First-principles data

formula  space group  system  functional  result  expt.
cadmium mercury zinc selenide (CdHgZn₂Se₄)  P-42m  point defect V_{Se}⁰, 32 atoms per supercell, pure elements as reference  PET-OMAD-S (machine-learned potential)  formation energy 2.0 eV  -
tin sulfide (SnS)  Cmc2₁  two-dimensional structure, layer count 2  OFR2  electron affinity 3.2 eV  SnS (Pnma): electron affinity = 3.65 eV (single crystal, 300 K, XPS and IPES)
Sn₂Cs₄BrCl₃I₄  C2/m  -  DFT-LDA  volume 40 Å³ per atom  -
Al₃Ga₄AsSb₆  P1  point defect V_{Ga}⁰ (site 3 of 4), 42 atoms per supercell, pure elements as reference  DFT (PBEsol)  formation energy 2.1 eV  -
intermetallic Ti₄Cu₃  P6/mmm  -  PET-OMAD-S (machine-learned potential)  bulk modulus 123 GPa  -
potassium sodium gold phosphide (KNa₂Au₃P₂)  R-3m  point defect As_{P}, 1 out of 16  DFT (PBEsol)  substitution energy 0.1 eV  -
ordered Zr₀.₄Ti₀.₆N(010) surface  Immm  slab thickness = 6.6 Å  DFT-LDA  work function 3.1 eV  -
magnesium iridium silicide (Mg₂Ir₂Si)  P4/mbm  (100) slab, slab thickness = 9.1 Å  MACE-MPA-0 (machine-learned potential)  surface energy 1.7 J/m²  -